Computed values

We ran r²SCAN on AuHg (space group P6_3/mmc) and found that its mean atomic volume is 23.1 A^3/atom.

When cubic perovskite CaMoO3 (space group Pm-3m) is calculated with PBE, the mean density of states in a window of roughly ±0.2 eV centred on EF is 0.369 states/eV per atom.

When Al2Ca (space group Fd-3m) (lattice parameters set to CaPd2 values) is calculated with r²SCAN, the mean density of states in a window of roughly ±0.2 eV centred on EF is 0.410 states/eV per atom.

When NiPd3Pt2Si3 (space group Pm) is calculated with vdW-DF-C09, the mean density of states in a window of roughly ±0.2 eV centred on EF is 0.211 states/eV per atom.